With PBE0-D3(BJ), we obtain for the gas-phase reaction Ga(MeCp)3 → Ga(MeCp)2 + MeCp a shortest Ga-C distance to the leaving ligand in the reactant of 2.020 Å, a d_max(Ga-C) to the leaving ligand in the reactant of 3.382 Å, a total bond order to the leaving ligand (Wiberg-Mayer analysis) of 0.90, a relaxed stretching force constant of the bond being broken of 165 N/m, a net Bader charge on the leaving group in the reactant of -0.44 e and an electronic dissociation energy to unrelaxed fragments of 309 kJ/mol.